Calculated properties

Calculations on a hole trapped by its own lattice distortion in Sr2NF (Fd-3m) with r2SCAN yield a trapping energy of 0.45 eV, a trap level above the valence band edge of 1.07 eV, a strain energy of the distorted lattice of 0.62 eV and a hopping energy barrier E_hop of 0.04 eV.
With r2SCAN, we obtain for a neutral vacant S site in Cu2GeS3 (Imm2) (Wyckoff position 2b (0, 0.5, 0.26), in the S-rich limit) an energy of formation of 1.6 eV.
With r2SCAN, we obtain for a (0001)-oriented surface of CuIrNi2Sc4 (R-3m) (Cu-terminated, with Sc beneath and, on the other side, Sc-terminated, with Ni beneath) a mean specific surface energy of 1.52 J/m^2 and an isotropic part of the mean tensile surface stress of 1.4 N/m.
Calculations on diffusion of the Ca_In-Va_In complex in bixbyite In2O3 (net charge -4) with r2SCAN (remark: The guest and the vacancy have formal charges of one sign, so they may repel, and be kept together only by the definition; this method missed its lab check) yield a three-dimensional diffusion barrier of 2.12 eV.
Calculations on an Yb dopant on an Ag site in AlZn2AgS4 (I-42m) with r2SCAN with HSE06 band edges yield an E(2+/+) - E_VBM of 0.65 eV, an E_CBM - E(2+/+) of 2.44 eV, an E(+/0) - E_VBM of 3.04 eV and an E_CBM - E(+/0) of 0.04 eV.
Calculations on migration of the Ta interstitial in zinc blende BAs (net charge 0, unpaired electrons: 1) with RPA+ on r2SCAN's orbitals (remark: this method missed its lab check) yield a three-dimensional diffusion barrier of 3.15 eV.
With HSE06, we obtain for Ho on Cd's site in K2CdO2 (Pbcn) (remark: 4f levels left out) an E(+/0) - E_VBM of 2.67 eV and an E_CBM - E(+/0) of 0.06 eV.
With r2SCAN, we obtain for the (001) surface of alpha-TeO2 (P41212) (ending in O over Te) a Δz of surface O (positive away from the slab center) of -0.98 Å.
With r2SCAN+rVV10 with HSE06 band edges, we obtain for a N dopant on a S site in Cd2MgSe2S (Cmc21) (at the defect's most favorable μ limit) (remark: further charges may be stable) a defect formation energy with E_F halfway between the VBM and CBM of 2.13 eV.
Calculations on O on F's site in MgAu2F8 (P21/c) (site 4e at 0.07 0.1 0.19) with r2SCAN with HSE06 band edges yield a no. of unpaired e⁻ (charge +1) of 0.00, a no. of unpaired e⁻ (charge 0) of 1 and a no. of unpaired e⁻ (charge -1) of 0.00.
Calculations on a (001)-oriented surface of BiZnSr2N (P21/m) (Sr-terminated, with Bi beneath) with r2SCAN+rVV10 yield an occupied surface-state energy referenced to the valence band top of 0.15 eV and an isotropic part of the surface stress tensor (positive for tension) of 0.4 N/m.
Calculations on a (110)-oriented surface of SiB3 (Imma) (terminated by a half-occupied layer of B, with Si and 2 B beneath, from the bulk band edges) with r2SCAN yield an ionisation energy of 5.2 eV.
With r2SCAN with HSE06 band edges, we obtain for a Mg antisite on the U site in double perovskite UMgSr2O6 (at the defect's most favorable μ limit) a defect formation energy with E_F halfway between the VBM and CBM of 4.65 eV.
With r2SCAN+rVV10 with HSE06 band edges, we obtain for a Se dopant on a Te site in Cs2Te2 (Pbam) (at the defect's most favorable μ limit) a formation energy E_f of the defect with charge 0 for a Fermi level at the top of the valence band of 0.06 eV, a formation energy E_f of the defect with charge -1 for a Fermi level at the top of the valence band of 1.60 eV and a formation energy E_f of the defect with charge -2 for a Fermi level at the top of the valence band of 3.34 eV.
Calculations on a vacant O site in Sr3Ge2B6O16 (P-1) (site multiplicity 2, Wyckoff letter i, coordinates 0.33, 0.93, 0.2) with HSE06 (remark: further charges may be stable) yield an E(2+/0) - E_VBM of 3.83 eV and an E_CBM - E(2+/0) of 2.78 eV.
Calculations on Pr on Ag's site in AgCuZnSnSe4 (I-4) (in the growth that favours it most) with r2SCAN+rVV10 with HSE06 band edges (remark: further charges may be stable) yield a defect formation energy with E_F halfway between the VBM and CBM of 2.50 eV.
Calculations on a (001)-oriented surface of Pd2Ca5 (C2/c) (CaPd-terminated, with Ca beneath) with r2SCAN yield an isotropic part of the surface stress tensor (positive for tension) of 0.4 N/m.
With HSE06, we obtain for B on C's site next to P on Si's site in 4H-SiC (P63mc) an E(+/0) - E_VBM of 0.11 eV and an E_CBM - E(+/0) of 3.03 eV.
Calculations on the (001) surface of Tb2Si2O7 (P-1) (ending in O over 2 O, from the bulk band edges) with HSE06 (remark: 4f levels left out) yield an ionisation energy of 7.3 eV.
With r2SCAN with HSE06 band edges, we obtain for Se on Cd's site in CdZn3Se4 (P-43m) (remark: further charges may be stable) a zero-phonon energy for electron capture at a centre of charge +1 of 1.44 eV, a reorganization energy for electron capture by the q = +1 defect of 0.55 eV, a mean phonon energy ħω for electron capture at q = +1 of 21 meV, a classical electron capture barrier for charge state +1 of 0.35 eV, an emission peak energy for radiative electron capture in charge state +1 of 0.88 eV and a spectral width of the emission at room temperature (e⁻ capture, initial q = +1) of 0.41 eV.
With r2SCAN with HSE06 band edges, we obtain for a Li dopant on a Be site in Be3ZnTe4 (P-43m) an E(0/−) - E_VBM of 0.12 eV and an E_CBM - E(0/−) of 2.59 eV.
With r2SCAN with HSE06 band edges, we obtain for a vacant Pd site in PtPd2MgO6 (Cmmm) (in equilibrium with the host's decomposition products) (remark: further charges may be stable) a formation energy E_f of the defect with charge -1 for a Fermi level at the top of the valence band of 4.60 eV, a formation energy E_f of the defect with charge -2 for a Fermi level at the top of the valence band of 4.67 eV, a formation energy E_f of the defect with charge -3 for a Fermi level at the top of the valence band of 4.98 eV and a formation energy E_f of the defect with charge -4 for a Fermi level at the top of the valence band of 5.43 eV.
With HSE06, we obtain for a (001)-oriented surface of RuSi2 (Cmce) (terminated by a half-occupied layer of Si, with 2 Ru beneath, from the bulk band edges) an electron affinity χ of 3.3 eV.
Calculations on the (10-10) surface of LaScTeO6 (P-31c) (ending in Sc (out of ScTe) over 2 O, 2 O, Te (out of ScTe) and 2 O) with r2SCAN yield a computed E_g,surf of 3.49 eV.
With r2SCAN, we obtain for a (001)-oriented surface of ZrAl3-type Pd3Mn (terminated by 2 Pd, with MnPd beneath) an E_vac − E_F of 4.9 eV.
Calculations on a Ca dopant on a Hf site complexed with a Lu dopant on a Hf site in monoclinic HfO2 (P21/c) with HSE06 (remark: the host may rearrange around Ca_Hf–Lu_Hf(0); the host may rearrange around Ca_Hf(0)) yield an E_b for neutral pair from neutral constituents (positive means attraction) of 0.79 eV.
Calculations on a (0001)-oriented surface of Bi2CoTm6 (P-62m) (Tm3Co-terminated, with Tm3Bi2 beneath and, on the other side, Tm3Bi2-terminated, with Tm3Co beneath) with r2SCAN+rVV10 yield a mean specific surface energy of 1.27 J/m^2 and an isotropic part of the mean tensile surface stress of 0.7 N/m.
With r2SCAN+rVV10, we obtain for Ni2YCa (R3m) a local magnetic moment on Y of -0.03 μB.
Calculations on a (100)-oriented surface of In2ZrSc (P4/mmm) (terminated by a half-occupied layer of In, with ScZr beneath) with r2SCAN yield an isotropic part of the surface stress tensor (positive for tension) of 0.7 N/m.
With r2SCAN+U, we obtain for a (10-1)-oriented surface of CoMg5O6 (C2/m) (CoMg5O6-terminated, with CoMg5O6 beneath) an isotropic part of the surface stress tensor (positive for tension) of 3.6 N/m.
With r2SCAN+rVV10, we obtain for a random substitutional alloy of Pt(Se1−xSx)2 (x = 0.1145) (P-3m1) an E_form of -0.4 eV/atom.
With r2SCAN, we obtain for a neutral O vacancy in Sr5Nb4O15 (P-3c1) (site 12g at 0.1 0.33 0.44, O-rich) a formation energy of the unrelaxed defect of 6.60 eV and a change in net magnetic moment of 0.2 μB.